Task: estimate the r2SCAN meta-GGA result for 1T-Ta2CS2 in P-3m1.
Answer: contrast of the reflectance between polarisations at 633 nm 19 points